DFT results

TaVSi2P2 (space group P4mm) / vdW-DF3-opt1 / ΔE$_f$: -0.59 eV atom⁻¹
Nb$_2$AlC (space group R$\bar{3}$m) / HSE06 / ΔE$_f$: -0.56 eV atom⁻¹
Sn$_2$Zn$_2$Se$_3$Te (space group C2) / MACE-MPA-0 (machine-learned potential) (remark: doubtful: it relaxed to a cell whose proportions differ from the given one's by over 8%) / ΔE$_f$: -0.41 eV atom⁻¹
L12 Pt$_3$Ag (space group Pm$\bar{3}$m) / PET-OMat-S (machine-learned potential) / ΔE$_f$: 0.02 eV atom⁻¹
CuHg2AlSe4 (space group I-42m) / HSE06 / ΔE$_f$: -0.55 eV atom⁻¹
TlAlNP (space group Pmc2$_1$) / SCAN+rVV10 / ΔE$_f$: -0.29 eV atom⁻¹
SnSiC (space group Cm) / HSE06 / ΔE$_f$: 0.61 eV atom⁻¹
VRu2Ga (space group Fm-3m) / MS-PBEl / ΔE$_f$: -0.58 eV atom⁻¹
HfSi$_3$C$_4$ (space group R3m) / HSE06 (remark: doubtful: it includes the strain energy of another functional's geometry) / ΔE$_f$: -0.13 eV atom⁻¹
PbSe (space group I4/mmm) / PET-OMAD-S (machine-learned potential) (remark: doubtful: it includes the strain energy of another functional's geometry) / ΔE$_f$: -0.53 eV atom⁻¹; vs measured: PbSe (cubic, Fm-3m): formation enthalpy = -103 kJ/mol
BaZnGa (space group P4/nmm) / PBEsol / ΔE$_f$: -0.35 eV atom⁻¹
ordered Al$_{0.375}$In$_{0.625}$ (space group Amm2) / PBEsol / ΔE$_f$: 0.15 eV atom⁻¹
Ti$_2$RuAl$_5$ (space group Cmmm) / HSE06 (remark: doubtful: it includes the strain energy of another functional's geometry) / ΔE$_f$: -0.52 eV atom⁻¹
In$_2$Au$_3$Sb$_5$ (space group R3m) / PET-MAD-S 1.6 (machine-learned potential) / ΔE$_f$: 0.05 eV atom⁻¹
trigonal BaSi2 (space group P-3m1) / LDA / ΔE$_f$: -0.45 eV atom⁻¹; vs measured: BaSi2 (Pnma): formation enthalpy = -0.529 eV/atom (298 K)
WMoNiAl (space group F$\bar{4}$3m) / HSE06 (remark: doubtful: a missing or small moment may come from starting with too little spin, or none) / ΔE$_f$: 0.02 eV atom⁻¹
K$_2$CaCdBi$_2$ (space group P$\bar{4}$m2) / PET-OMat-S (machine-learned potential) / ΔE$_f$: -0.54 eV atom⁻¹
C$_3$GeSi$_6$ (space group R3m) / LAK (remark: doubtful: it includes the strain energy of another functional's geometry) / ΔE$_f$: 0.36 eV atom⁻¹
Ir$_5$Rh (space group P4/mmm) / SevenNet-l3i5 (machine-learned potential) / ΔE$_f$: -0.01 eV atom⁻¹
MoPt$_3$Al$_2$ (space group P4/mmm) / HSE06 / ΔE$_f$: -0.82 eV atom⁻¹
ordered NbSe$_{0.75}$S$_{1.25}$ (space group Cm) / rev-vdW-DF2 (remark: doubtful: it includes the strain energy of another functional's geometry) / ΔE$_f$: -1.06 eV atom⁻¹
CaZrIr$_2$Al (space group I$\bar{4}$m2) / r2SCAN / ΔE$_f$: -0.81 eV atom⁻¹
YHfSb (space group P4/nmm) / r2SCAN+SOC / ΔE$_f$: -0.86 eV atom⁻¹
Hf$_4$CuC$_2$S (space group P$\bar{6}$m2) / MACE-MPA-0 (machine-learned potential) / ΔE$_f$: -0.92 eV atom⁻¹
CuInSn (space group P2$_1$/m) / MACE-MPA-0 (machine-learned potential) / ΔE$_f$: 0.01 eV atom⁻¹
Be$_6$ZnS$_2$Se$_5$ (space group R3m) / PBEsol / ΔE$_f$: -0.83 eV atom⁻¹
CaAuAlSi2 (space group I-4m2, no. 119) / AM05 / ΔE$_f$: -0.43 eV atom⁻¹
Ga$_2$AlPSb$_2$ (space group P3m1) / HSE06 / ΔE$_f$: -0.27 eV atom⁻¹
Zr$_3$C$_2$ (space group R$\bar{3}$m) / TM / ΔE$_f$: -0.84 eV atom⁻¹
MgCuP (space group P4/nmm) / r2SCAN / ΔE$_f$: -0.49 eV atom⁻¹
ScTiCu$_4$ZnAl (space group P4/mmm) / AM05 / ΔE$_f$: -0.30 eV atom⁻¹
CdSrMgMoO$_6$ (space group F$\bar{4}$3m) / r2SCAN+D3(BJ) / ΔE$_f$: -2.36 eV atom⁻¹